First-principles data

Task: estimate the r2SCAN result for SrAu5Zn in I-4m2.
Answer: cell volume per atom 19.6 Å³/atom

Q: What does r2SCAN give for Ba8AgAu2N in Cmmm?
A: The enthalpy of formation is -0.42 eV atom⁻¹.

Q: What does r2SCAN give for Pd8Al2Se in C2/m?
A: The electronic density of states at the Fermi level N(EF) is 0.39 per eV per atom.

Task: estimate the r2SCAN result for NiIr2Pt in P4mm.
Answer: electric field gradient Vzz at Ni 2.73 ×10²¹ V/m², quadrupole asymmetry parameter for nickel 0.00, modulus of the nickel nuclear quadrupole coupling e²Qq/h 10.7 MHz and highest-frequency Ni NQR line 5.34 MHz